Simulation summary

r²SCAN+D4 predicts that GaAl$_3$S$_2$Se$_4$ (Cm, No. 8) (remark: doubtful: it includes the strain energy of another functional's geometry) has an energy relative to the composition-weighted average of Ga$_2$SSe$_2$ and Al$_2$SSe$_2$ in their I41md forms of 1.800 meV per atom.
HSE gives GaAlSSe$_2$ (Cc, No. 9) (remark: doubtful: it includes the strain energy of another functional's geometry) an energy relative to the composition-weighted average of Ga$_2$SSe$_2$ and Al$_2$SSe$_2$ in their I41md forms of 2.145 meV per atom.
vdW-DF3-opt2 gives AlGa3S2Se4 (Cm) (remark: doubtful: it includes the strain energy of another functional's geometry) an energy relative to the composition-weighted average of Ga$_2$SSe$_2$ and Al$_2$SSe$_2$ in their I41md forms of 2.127 meV per atom.